DFT results

1. Mg3Zr4N7 [I4/mmm]: r2SCAN+rVV10 variation of reflectance R with polarisation at 1064 nm 74 points
2. YCuAsO [P4/nmm], wavelength: 1064, thickness: 10: r²SCAN variation of reflectance R with polarisation at 1064 nm 68 points
3. trigonal Na3C4S [P3m1, no. 156]: r2SCAN+rVV10 variation of reflectance R with polarisation at 1064 nm 70 points